In9Ir4La11 [Cmmm, #65] | DFT (r2SCAN) | field gradient Vzz (Ir): 37.9 ×10²¹ V/m² | field gradient's asymmetry (Ir): 0.54 | quadrupole coupling size (Ir): 747 MHz | highest NQR line (Ir): 391 MHz
AuGa4Ni3Y2 [P-4m2, #115] | DFT (r2SCAN) | field gradient Vzz (Au): -1.18 ×10²¹ V/m² | field gradient's asymmetry (Au): 0.00 | quadrupole coupling size (Au): 15.6 MHz | highest NQR line (Au): 7.82 MHz
PtCu4Au [Immm] | DFT (r2SCAN) | field gradient Vzz (Au): -27.7 ×10²¹ V/m² | field gradient's asymmetry (Au): 0.07 | quadrupole coupling size (Au): 366 MHz | highest NQR line (Au): 183 MHz
CoIrMg [Imma, #74] | DFT (r2SCAN) | field gradient Vzz (Ir): -26.4 ×10²¹ V/m² | field gradient's asymmetry (Ir): 0.30 | quadrupole coupling size (Ir): 520 MHz | highest NQR line (Ir): 264 MHz